Calculated properties

| Formula | Space group | System | Functional | Remark | Result |
|---|---|---|---|---|---|
| ZrPd6Zn | P4/mmm, tetragonal | neutral V_{Zr} center, 32-atom cell, from the pure elements | HSE06 | doubtful: it includes the strain energy of another functional's geometry | defect formation enthalpy ΔH_f 5.88 eV |
| Nb3W4(0001) | R-3m, rhombohedral | 12.9 Å film | WC | - | density of states within about 0.2 eV of the Fermi energy 0.725 states/eV per atom |
| Ag2CdPbTe4 | Fmm2, orthorhombic | - | PBEsol | - | mean atomic volume 33.6 Å³ per atom |
| GaAl6P2As5 | R3m, rhombohedral | Si_{Al} center (site 6 of 6), 1 in 18 | r2SCAN | - | a 3.975 Å; lattice parameter c 67.70 Å; average bond length at the dopant site (4 nearest neighbors) 2.362 Å; per-atom volume change ΔV/V_0 -0.512 % |